Computed values

- NbAlCa2O6 (space group I4/m): r²SCAN shifted to the HSE06 gap RI (long-wavelength limit) 2.04, ε_∞ 4.15, optical constant n at 589 nm 2.09, optical birefringence (λ → ∞) 0.021, birefringence Δn at 589 nm 0.021, Abbe value 30
- InScTl2Br6 (space group R-3): r²SCAN+rVV10 shifted to the HSE06 gap RI (long-wavelength limit) 2.13, ε_∞ 4.55, optical constant n at 589 nm 2.26, optical birefringence (λ → ∞) 0.059, birefringence Δn at 589 nm 0.067, Abbe value 11
- Zn2HgTe3 (space group Cc): r²SCAN+rVV10 shifted to the HSE06 gap RI (long-wavelength limit) 2.94, ε_∞ 8.64, optical constant n at 589 nm 3.36, optical birefringence (λ → ∞) 0.035, birefringence Δn at 589 nm 0.068, direct absorption onset at α = 1 μm⁻¹ 1.49 eV
- KTl2CeOF5 (space group I4mm): r²SCAN shifted to the HSE06 gap RI (long-wavelength limit) 1.66, ε_∞ 2.77, optical constant n at 589 nm 1.69, optical birefringence (λ → ∞) 0.089, birefringence Δn at 589 nm 0.097, Abbe value 38
- Bi2S2BrCl (space group Pmm2): r²SCAN+rVV10 shifted to the HSE06 gap RI (long-wavelength limit) 2.92, ε_∞ 8.51, optical constant n at 589 nm 3.56, optical birefringence (λ → ∞) 0.713, birefringence Δn at 589 nm 1.688, direct absorption onset at α = 1 μm⁻¹ 2.32 eV
- CrP2O8 (space group C2/c): r²SCAN shifted to the HSE06 gap RI (long-wavelength limit) 2.09, ε_∞ 4.36, optical constant n at 589 nm 2.49, optical birefringence (λ → ∞) 0.537, birefringence Δn at 589 nm 1.302, direct absorption onset at α = 1 μm⁻¹ 2.01 eV
- UAuKTe3 (space group Cmcm): r²SCAN+rVV10 shifted to the HSE06 gap RI (long-wavelength limit) 2.88, ε_∞ 8.31, optical constant n at 589 nm 3.42, optical birefringence (λ → ∞) 0.363, birefringence Δn at 589 nm 0.596, direct absorption onset at α = 1 μm⁻¹ 1.67 eV
- K4Er(P3O9)2Cl·3H2O (space group P63/m): r²SCAN shifted to the HSE06 gap RI (long-wavelength limit) 1.56, ε_∞ 2.44, optical constant n at 589 nm 1.57, optical birefringence (λ → ∞) 0.031, birefringence Δn at 589 nm 0.032, Abbe value 75
- Zn2MgCs2S4 (space group C2/m): r²SCAN+rVV10 shifted to the HSE06 gap RI (long-wavelength limit) 2.14, ε_∞ 4.56, optical constant n at 589 nm 2.21, optical birefringence (λ → ∞) 0.055, birefringence Δn at 589 nm 0.062, Abbe value 21
- SnZnCu2S4 (space group P-42c): r²SCAN shifted to the HSE06 gap RI (long-wavelength limit) 2.79, ε_∞ 7.81, optical constant n at 589 nm 3.15, optical birefringence (λ → ∞) 0.025, birefringence Δn at 589 nm 0.065, direct absorption onset at α = 1 μm⁻¹ 1.34 eV [observed: SnZnCu2S4 (I-4): refractive index = 2.694 (at 1549.8 nm, 300 K, spectroscopic ellipsometry), electronic permittivity = 6.95 (Sellmeier extrapolation to infinite wavelength, spectroscopic ellipsometry)]
- Sr3PbBr8 (space group C222): r²SCAN shifted to the HSE06 gap with spin–orbit coupling RI (long-wavelength limit) 1.80, ε_∞ 3.23, optical constant n at 589 nm 1.85, optical birefringence (λ → ∞) 0.030, birefringence Δn at 589 nm 0.034, Abbe value 20
- NbTiCoO6 (space group P42nm): r²SCAN+U shifted to the HSE06 gap RI (long-wavelength limit) 2.47, ε_∞ 6.08, optical constant n at 589 nm 2.60, optical birefringence (λ → ∞) 0.167, birefringence Δn at 589 nm 0.188, direct absorption onset at α = 1 μm⁻¹ 3.22 eV